Relaxed structures from a DFT study of As on Ga's site at the P core of the Lomer edge dislocation in GaP (F-43m)

They can include metastable forms and reference structures, such as a clean host or a free molecule. Learned potentials proposed many of the starting structures, and made any amorphous part.

The defect in the dipole's cell (AsGa279P280), relaxed in r2SCAN:
560
Lattice="19.1433 -19.3605 -1.9294 19.1434 19.3605 1.9258 0 0 15.4207" pbc="T T T"
Ga 19.169 -17.3 -0.002
P 17.363 -15.868 -0.002
P 21.183 -15.921 -0.002
Ga 19.652 -11.774 -0.002
Ga 23.49 -11.809 -0.002
Ga 15.903 -11.67 -0.002
Ga 12.138 -11.508 -0.004
P 25.49 -10.462 -0.002
P 21.59 -10.392 -0.002
P 10.197 -10.259 -0.004
P 14.071 -10.262 -0.003
P 17.816 -10.338 -0.002
Ga 8.295 -6.415 -0.003
Ga 12.122 -6.41 -0.003
Ga 15.875 -6.306 -0.003
Ga 19.596 -6.225 -0.002
Ga 23.458 -6.22 -0.001
Ga 27.391 -6.142 0
Ga 31.325 -6.123 0
P 10.208 -5.159 -0.002
P 6.464 -5.019 -0.002
P 13.96 -5.019 -0.003
P 17.666 -4.838 -0.004
P 21.478 -4.838 -0.001
P 25.373 -4.793 0.003
P 33.348 -4.766 -0.002
P 29.356 -4.659 -0.001
Ga 9.011 -1.18 -0.002
Ga 11.436 -1.181 -0.001
Ga 5.33 -0.787 -0.001
Ga 15.135 -0.764 -0.011
Ga 22.942 -0.765 0.04
Ga 1.472 -0.711 0
Ga 18.991 -0.713 0.001
Ga 35.873 -0.666 -0.004
Ga 26.812 -0.595 0
Ga 31.921 -0.573 -0.004
P 20.931 0.598 0.066
P 18.789 -18.646 1.926
Ga 21.395 -14.554 1.925
Ga 17.58 -14.508 1.926
P 23.405 -13.205 1.925
P 19.54 -13.141 1.925
P 15.833 -12.994 1.926
Ga 10.203 -8.965 1.924
Ga 14.065 -8.966 1.924
Ga 17.821 -8.998 1.925
Ga 21.597 -9.004 1.926
Ga 25.486 -9.033 1.926
P 8.265 -7.711 1.922
P 12.139 -7.703 1.924
P 15.946 -7.624 1.924
P 19.69 -7.594 1.926
P 23.532 -7.622 1.927
P 27.421 -7.573 1.928
Ga 10.212 -3.88 1.926
Ga 6.585 -3.711 1.925
Ga 13.851 -3.704 1.921
Ga 17.476 -3.479 1.923
Ga 21.3 -3.471 1.932
Ga 25.258 -3.413 1.943
Ga 33.482 -3.368 1.924
Ga 29.359 -3.227 1.927
P 8.46 -2.422 1.924
P 11.97 -2.426 1.927
P 4.924 -2.125 1.927
P 15.513 -2.115 1.918
P 19.307 -2.068 1.93
P 35.56 -2.029 1.924
P 27.167 -1.941 1.931
P 31.552 -1.925 1.924
Ga 7.864 1.834 1.926
Ga 12.57 1.834 1.923
Ga 3.887 2.013 1.927
Ga 16.547 2.022 1.918
Ga 20.398 2.061 1.926
Ga 24.178 2.105 1.924
Ga 34.525 2.121 1.924
Ga 27.698 2.571 1.924
Ga 30.999 2.577 1.925
P 10.212 2.984 1.925
P 5.99 3.329 1.927
P 14.434 3.337 1.922
P 18.375 3.466 1.898
P 22.195 3.488 1.929
P 25.752 3.765 1.925
P 32.941 3.773 1.925
P 29.345 4.119 1.924
Ga 8.266 7.412 1.928
Ga 12.139 7.421 1.931
Ga 19.894 7.607 1.933
Ga 23.625 7.665 1.907
Ga 27.4 7.848 1.92
P 10.202 8.882 1.929
P 14.039 8.937 1.942
P 17.954 8.988 1.933
P 21.735 9.031 1.926
P 25.46 9.081 1.916
Ga 19.969 13.144 1.926
Ga 23.69 13.055 1.924
Ga 16.11 13.158 1.928
P 18.092 14.538 1.926
P 21.904 14.525 1.925
P 23.193 -2.094 1.964
Ga 16.028 7.604 1.954
P 16.903 0.672 3.85
Ga 18.163 4.81 3.845
Ga 25.481 10.382 3.845
Ga 19.169 -17.3 3.853
P 17.364 -15.868 3.853
P 21.184 -15.921 3.853
Ga 19.653 -11.774 3.853
Ga 23.492 -11.81 3.853
Ga 15.905 -11.669 3.854
Ga 12.143 -11.505 3.854
P 25.493 -10.465 3.852
P 21.591 -10.394 3.852
P 10.204 -10.253 3.854
P 14.075 -10.259 3.854
P 17.818 -10.338 3.853
Ga 8.292 -6.421 3.854
Ga 12.121 -6.41 3.852
Ga 15.872 -6.307 3.852
Ga 19.591 -6.228 3.855
Ga 23.454 -6.222 3.856
Ga 27.391 -6.143 3.859
Ga 31.32 -6.115 3.853
P 10.204 -5.163 3.853
P 6.465 -5.02 3.853
P 13.958 -5.018 3.85
P 17.661 -4.839 3.851
P 21.472 -4.842 3.858
P 25.371 -4.798 3.866
P 33.347 -4.764 3.852
P 29.351 -4.655 3.854
Ga 9.002 -1.186 3.853
Ga 11.424 -1.187 3.854
Ga 5.329 -0.788 3.855
Ga 15.098 -0.785 3.851
Ga 1.472 -0.711 3.855
Ga 18.945 -0.717 3.855
Ga 22.84 -0.684 3.854
Ga 35.873 -0.667 3.852
Ga 26.788 -0.582 3.853
Ga 31.921 -0.573 3.852
P 7.43 0.517 3.854
P 12.996 0.517 3.853
P 3.522 0.667 3.855
P 20.772 0.705 3.85
P 24.658 0.778 3.855
P 34.045 0.787 3.852
P 28.229 1.292 3.853
P 30.469 1.295 3.852
Ga 10.212 4.449 3.853
Ga 6.152 4.712 3.854
Ga 14.269 4.717 3.852
Ga 21.967 4.856 3.857
Ga 25.653 5.09 3.852
Ga 33.039 5.094 3.852
Ga 29.346 5.367 3.852
P 8.249 5.966 3.854
P 12.17 5.97 3.854
P 16.151 6.169 3.853
P 20.012 6.229 3.854
P 23.716 6.362 3.851
P 27.412 6.57 3.852
P 31.279 6.573 3.852
Ga 10.21 10.323 3.857
Ga 14.064 10.356 3.865
Ga 17.959 10.375 3.857
Ga 21.737 10.37 3.853
P 23.613 11.74 3.852
P 12.134 11.808 3.861
P 16.026 11.758 3.857
P 19.871 11.777 3.854
Ga 18.277 15.914 3.853
Ga 22.099 15.882 3.853
P 20.278 17.299 3.853
P 18.789 -18.646 5.781
Ga 21.395 -14.554 5.781
Ga 17.58 -14.508 5.781
P 23.405 -13.205 5.78
P 19.54 -13.141 5.781
P 15.833 -12.994 5.781
Ga 10.204 -8.963 5.784
Ga 14.065 -8.965 5.782
Ga 17.819 -8.999 5.781
Ga 21.595 -9.006 5.781
Ga 25.486 -9.036 5.78
P 8.265 -7.71 5.786
P 12.139 -7.7 5.783
P 15.946 -7.622 5.782
P 19.687 -7.597 5.781
P 23.532 -7.626 5.78
P 27.425 -7.581 5.78
Ga 10.208 -3.881 5.781
Ga 6.582 -3.712 5.782
Ga 13.842 -3.712 5.781
Ga 17.466 -3.484 5.781
Ga 21.287 -3.461 5.781
Ga 25.232 -3.385 5.781
Ga 33.481 -3.368 5.78
Ga 29.354 -3.225 5.781
P 8.456 -2.424 5.782
P 11.966 -2.428 5.781
P 4.923 -2.125 5.782
P 15.501 -2.124 5.781
P 19.288 -2.068 5.781
P 23.148 -2.044 5.781
P 35.559 -2.029 5.779
P 27.154 -1.932 5.781
P 31.55 -1.925 5.78
Ga 7.863 1.832 5.782
Ga 12.564 1.833 5.781
Ga 3.887 2.013 5.783
Ga 16.534 2.016 5.781
Ga 20.382 2.057 5.781
Ga 24.17 2.116 5.781
Ga 34.526 2.121 5.779
Ga 27.697 2.573 5.78
Ga 30.998 2.576 5.78
P 10.212 2.984 5.782
P 5.991 3.329 5.782
P 14.43 3.334 5.781
P 18.374 3.448 5.781
P 22.187 3.489 5.781
P 25.753 3.768 5.78
P 32.941 3.772 5.78
P 29.346 4.12 5.78
Ga 8.271 7.41 5.782
Ga 12.151 7.414 5.781
Ga 16.067 7.559 5.781
Ga 19.9 7.596 5.781
Ga 23.645 7.691 5.78
Ga 27.409 7.854 5.78
P 10.211 8.876 5.781
P 14.066 8.91 5.781
P 17.964 8.98 5.781
P 21.737 9.029 5.78
P 25.477 9.098 5.78
Ga 19.971 13.146 5.781
Ga 23.693 13.055 5.78
Ga 16.111 13.163 5.782
P 18.093 14.54 5.781
P 21.906 14.525 5.781
Ga 19.169 -17.3 7.709
P 17.363 -15.868 7.708
P 21.183 -15.921 7.708
Ga 19.651 -11.774 7.709
Ga 23.489 -11.81 7.708
Ga 15.902 -11.67 7.71
Ga 12.138 -11.507 7.711
P 25.489 -10.464 7.708
P 21.589 -10.394 7.708
P 10.197 -10.257 7.712
P 14.071 -10.26 7.71
P 17.815 -10.338 7.71
Ga 8.294 -6.415 7.711
Ga 12.122 -6.408 7.711
Ga 15.873 -6.306 7.711
Ga 19.591 -6.228 7.707
Ga 23.455 -6.222 7.705
Ga 27.392 -6.144 7.701
Ga 31.324 -6.123 7.705
P 10.207 -5.159 7.711
P 6.463 -5.019 7.711
P 13.959 -5.016 7.713
P 17.662 -4.839 7.711
P 21.473 -4.841 7.704
P 25.371 -4.797 7.696
P 33.348 -4.766 7.707
P 29.354 -4.659 7.705
Ga 9.002 -1.186 7.71
Ga 11.424 -1.187 7.709
Ga 5.329 -0.788 7.71
Ga 15.098 -0.785 7.711
Ga 1.472 -0.711 7.71
Ga 18.945 -0.717 7.707
Ga 22.84 -0.683 7.708
Ga 35.873 -0.667 7.707
Ga 26.787 -0.582 7.709
Ga 31.921 -0.573 7.707
P 7.43 0.517 7.71
P 12.996 0.517 7.71
P 3.522 0.667 7.71
P 16.903 0.672 7.712
P 20.772 0.706 7.713
P 24.658 0.778 7.707
P 34.045 0.787 7.707
P 28.229 1.292 7.707
P 30.47 1.295 7.708
Ga 10.212 4.449 7.71
Ga 6.152 4.712 7.71
Ga 14.269 4.717 7.711
Ga 18.163 4.81 7.716
Ga 21.967 4.856 7.705
Ga 25.653 5.09 7.708
Ga 33.039 5.094 7.707
Ga 29.346 5.367 7.708
P 8.249 5.966 7.71
P 12.17 5.97 7.709
P 16.151 6.169 7.71
P 20.012 6.229 7.708
P 23.716 6.363 7.709
P 27.412 6.57 7.708
P 31.279 6.573 7.708
Ga 10.213 10.319 7.708
Ga 14.064 10.355 7.698
Ga 17.959 10.374 7.705
Ga 21.737 10.37 7.707
Ga 25.481 10.383 7.716
P 23.614 11.74 7.708
P 12.135 11.807 7.704
P 16.026 11.758 7.706
P 19.871 11.777 7.707
Ga 18.277 15.913 7.709
Ga 22.098 15.881 7.709
P 20.277 17.299 7.708
P 18.788 -18.646 9.636
Ga 21.392 -14.555 9.636
Ga 17.576 -14.508 9.636
P 23.401 -13.205 9.636
P 19.537 -13.142 9.636
P 15.828 -12.995 9.637
Ga 10.203 -8.963 9.638
Ga 14.065 -8.966 9.638
Ga 17.82 -8.998 9.637
Ga 21.596 -9.004 9.635
Ga 25.485 -9.033 9.635
P 8.266 -7.708 9.638
P 12.138 -7.702 9.638
P 15.946 -7.624 9.638
P 19.689 -7.594 9.636
P 23.531 -7.622 9.635
P 27.421 -7.573 9.633
Ga 10.213 -3.878 9.638
Ga 6.584 -3.71 9.638
Ga 13.851 -3.703 9.642
Ga 17.476 -3.478 9.639
Ga 21.3 -3.471 9.63
Ga 25.258 -3.412 9.619
Ga 33.482 -3.37 9.635
Ga 29.361 -3.229 9.633
P 8.459 -2.422 9.639
P 11.97 -2.425 9.638
P 4.923 -2.125 9.638
P 15.513 -2.115 9.644
P 19.307 -2.067 9.633
P 23.192 -2.092 9.6
P 35.56 -2.03 9.635
P 27.168 -1.943 9.63
P 31.552 -1.926 9.635
Ga 7.863 1.833 9.638
Ga 12.57 1.834 9.64
Ga 3.887 2.013 9.638
Ga 16.547 2.022 9.643
Ga 20.397 2.062 9.638
Ga 24.179 2.105 9.637
Ga 34.525 2.121 9.634
Ga 27.698 2.571 9.636
Ga 30.999 2.577 9.635
P 10.211 2.984 9.638
P 5.99 3.329 9.637
P 14.433 3.337 9.641
P 22.195 3.489 9.633
P 25.753 3.765 9.635
P 32.941 3.773 9.635
P 29.345 4.119 9.635
Ga 8.266 7.411 9.637
Ga 12.14 7.419 9.633
Ga 16.028 7.604 9.609
Ga 19.894 7.607 9.628
Ga 27.4 7.849 9.64
P 10.204 8.88 9.636
P 14.039 8.937 9.621
P 17.954 8.988 9.63
P 21.735 9.031 9.635
P 25.46 9.081 9.645
Ga 19.968 13.144 9.636
Ga 23.69 13.055 9.637
Ga 16.11 13.158 9.635
P 18.092 14.538 9.636
P 21.904 14.524 9.636
P 18.374 3.467 9.664
Ga 23.625 7.665 9.653
Ga 22.942 -0.764 11.525
P 20.929 0.6 11.499
Ga 18.057 4.919 11.547
P 16.076 6.241 11.529
Ga 19.165 -17.3 11.564
P 17.359 -15.868 11.564
P 21.18 -15.921 11.563
Ga 19.651 -11.774 11.564
Ga 23.489 -11.809 11.563
Ga 15.902 -11.67 11.564
Ga 12.137 -11.507 11.564
P 25.489 -10.462 11.563
P 21.589 -10.392 11.563
P 10.196 -10.258 11.564
P 14.07 -10.261 11.564
P 17.816 -10.338 11.564
Ga 8.294 -6.414 11.565
Ga 12.122 -6.409 11.565
Ga 15.875 -6.305 11.566
Ga 19.595 -6.225 11.564
Ga 23.458 -6.22 11.562
Ga 27.391 -6.142 11.561
Ga 31.324 -6.123 11.562
P 10.208 -5.159 11.565
P 6.463 -5.019 11.566
P 13.96 -5.018 11.566
P 17.666 -4.838 11.566
P 21.478 -4.837 11.563
P 25.373 -4.793 11.559
P 33.348 -4.767 11.563
P 29.355 -4.659 11.562
Ga 9.01 -1.18 11.565
Ga 11.436 -1.18 11.565
Ga 5.33 -0.787 11.565
Ga 15.134 -0.764 11.574
Ga 1.472 -0.711 11.565
Ga 18.99 -0.713 11.562
Ga 35.872 -0.667 11.562
Ga 26.814 -0.596 11.561
Ga 31.921 -0.573 11.563
P 7.431 0.518 11.565
P 13.012 0.521 11.569
P 3.522 0.667 11.565
P 16.948 0.7 11.586
P 24.697 0.758 11.553
P 34.044 0.787 11.562
P 28.234 1.288 11.562
P 30.472 1.297 11.563
Ga 10.2 4.452 11.565
Ga 6.147 4.712 11.565
Ga 14.245 4.731 11.562
Ga 21.887 4.813 11.568
Ga 25.63 5.077 11.568
Ga 33.033 5.095 11.563
Ga 29.332 5.364 11.565
P 8.241 5.968 11.565
P 12.151 5.977 11.562
P 19.978 6.243 11.552
P 23.667 6.317 11.585
P 27.392 6.56 11.566
P 31.268 6.569 11.564
Ga 10.208 10.323 11.563
Ga 14.064 10.351 11.561
Ga 17.955 10.37 11.562
Ga 21.732 10.369 11.564
Ga 25.481 10.387 11.566
P 23.61 11.739 11.564
P 12.134 11.805 11.562
P 16.024 11.756 11.563
P 19.866 11.776 11.563
Ga 18.276 15.912 11.564
Ga 22.098 15.882 11.564
P 20.277 17.299 11.564
P 18.789 -18.646 13.491
Ga 21.392 -14.554 13.491
Ga 17.576 -14.508 13.491
P 23.401 -13.204 13.491
P 19.537 -13.141 13.491
P 15.828 -12.995 13.492
Ga 10.203 -8.964 13.491
Ga 14.065 -8.966 13.491
Ga 17.821 -8.998 13.491
Ga 21.597 -9.003 13.491
Ga 25.486 -9.033 13.491
P 8.266 -7.708 13.491
P 12.139 -7.703 13.491
P 15.946 -7.624 13.492
P 19.69 -7.594 13.491
P 23.533 -7.621 13.491
P 27.421 -7.573 13.491
Ga 10.214 -3.877 13.492
Ga 6.586 -3.709 13.492
Ga 13.85 -3.705 13.492
Ga 17.481 -3.475 13.491
Ga 21.307 -3.465 13.491
Ga 25.256 -3.407 13.491
Ga 33.483 -3.37 13.49
Ga 29.363 -3.231 13.491
P 8.462 -2.42 13.492
P 11.972 -2.425 13.492
P 4.924 -2.125 13.493
P 15.515 -2.121 13.491
P 19.311 -2.062 13.492
P 23.195 -2.079 13.492
P 35.56 -2.03 13.49
P 27.173 -1.945 13.491
P 31.553 -1.927 13.49
Ga 7.861 1.836 13.492
Ga 12.56 1.845 13.492
As 20.315 1.824 13.493
Ga 3.885 2.014 13.493
Ga 24.146 2.048 13.491
Ga 16.56 2.109 13.491
Ga 34.519 2.122 13.489
Ga 27.671 2.56 13.49
Ga 30.987 2.581 13.49
P 10.202 2.986 13.492
P 5.987 3.33 13.493
P 14.409 3.353 13.492
P 22.088 3.36 13.491
P 18.225 3.703 13.49
P 25.704 3.741 13.49
P 32.933 3.773 13.49
P 29.32 4.112 13.49
Ga 8.264 7.412 13.492
Ga 12.137 7.421 13.492
Ga 16.035 7.589 13.492
Ga 19.887 7.597 13.491
Ga 23.627 7.677 13.491
Ga 27.4 7.849 13.49
P 10.201 8.882 13.492
P 14.043 8.929 13.492
P 17.953 8.983 13.492
P 21.728 9.028 13.491
P 25.463 9.086 13.491
Ga 19.967 13.144 13.491
Ga 23.69 13.056 13.491
Ga 16.109 13.158 13.492
P 18.091 14.538 13.492
P 21.903 14.524 13.491
P 7.431 0.517 15.419
P 13.013 0.521 15.415
P 3.522 0.667 15.421
P 16.949 0.7 15.396
P 24.697 0.758 15.429
P 34.044 0.787 15.417
P 28.234 1.288 15.419
P 30.472 1.297 15.417
Ga 10.2 4.452 15.42
Ga 6.147 4.713 15.42
Ga 14.245 4.732 15.422
Ga 21.887 4.813 15.414
Ga 18.057 4.918 15.435
Ga 25.63 5.077 15.412
Ga 33.033 5.095 15.418
Ga 29.332 5.364 15.416
P 8.241 5.969 15.42
P 12.15 5.978 15.422
P 19.978 6.243 15.431
P 23.668 6.317 15.396
P 27.392 6.56 15.414
P 31.268 6.568 15.416
Ga 10.208 10.323 15.421
Ga 14.064 10.352 15.423
Ga 17.955 10.37 15.421
Ga 21.732 10.369 15.418
Ga 25.481 10.387 15.416
P 23.61 11.739 15.418
P 12.134 11.806 15.421
P 16.024 11.756 15.421
P 19.866 11.776 15.419
Ga 18.277 15.912 15.419
Ga 22.099 15.882 15.419
P 20.278 17.299 15.419
P 16.076 6.241 15.454
